Calculated properties

Mg2HgSeTe2 in I-4m2 was studied in PBEsol+D3, where its elastic-constant Debye temperature TD equals 152.3 K.